First-principles data

orthorhombic Cr5O12 [Pbcn, orthorhombic] by r2SCAN+U => formation energy -1.84 eV/atom; vs experimental value: formation enthalpy = -2935.1 kJ/mol, or -1.7894 eV/atom (298 K)
rhombohedral Bi2IrVTe6 [R3, rhombohedral] by r2SCAN+rVV10 => formation energy -0.22 eV/atom
NiBBi [P-1] by r2SCAN+rVV10 => formation energy -0.08 eV/atom
cubic Mn2CoZn [Fm-3m, cubic] by r2SCAN => formation energy -0.14 eV/atom
monoclinic BeMnAlBO6 [P21/c, monoclinic] by HSE06 => formation energy -2.42 eV/atom
rhombohedral Be4SiC3 [R-3m, rhombohedral] by r2SCAN => formation energy -0.04 eV/atom
hexagonal U2Ir3Si [P63/mmc, hexagonal] by r2SCAN => formation energy -0.88 eV/atom
monoclinic NiRh2Sb3 [P21/m, monoclinic], no spin by r2SCAN+rVV10 => formation energy -0.43 eV/atom
orthorhombic CuNi4Se5 [Pmma, orthorhombic] by r2SCAN+rVV10 => formation energy -0.32 eV/atom
monoclinic Zr2Ti2VMn5Ni2 [Cm, monoclinic] by r2SCAN => formation energy -0.22 eV/atom
Sr8CaAu6O12 [P-421c] by r2SCAN => formation energy -2.06 eV/atom
NiCoMoS4 [I-42d] by r2SCAN+rVV10 => formation energy -0.68 eV/atom
InHfSbS5 [P21/m] by r2SCAN+rVV10 => formation energy -1.00 eV/atom
orthorhombic ReBr2Cl2 [Fdd2, orthorhombic] by r2SCAN+rVV10 => formation energy -0.57 eV/atom
triclinic ZrTaN3 [P1, triclinic] by r2SCAN => formation energy -1.55 eV/atom
monoclinic MgMn2Rh2P4 [P21/c, monoclinic] by r2SCAN+rVV10 => formation energy -0.65 eV/atom
monoclinic CaAl5P3 [Pm, monoclinic] by r2SCAN => formation energy -0.42 eV/atom
tetragonal Mn4Fe5 [P4/nmm, tetragonal] by r2SCAN => formation energy 0.02 eV/atom
orthorhombic Al9P [Cmc21, orthorhombic], no spin by r2SCAN => formation energy -0.05 eV/atom
Cu15Fe3Sc16AlSnO38N [P3] by r2SCAN+U => formation energy -2.55 eV/atom
B2 LuPd by r2SCAN => formation energy -0.94 eV/atom
Mo2S5 [P1] by r2SCAN+rVV10 => formation energy -0.84 eV/atom
hexagonal CuC [P6/mmm, hexagonal] by r2SCAN+rVV10 => formation energy 0.32 eV/atom
AlTiNS2 [C2/m] by r2SCAN+rVV10 => formation energy -1.49 eV/atom